Computed values

1. RbTaP2O8 (C2/m), +1.5% uniaxial strain along [001]: DD-RSH-CAM computed electronic band gap 7.4 eV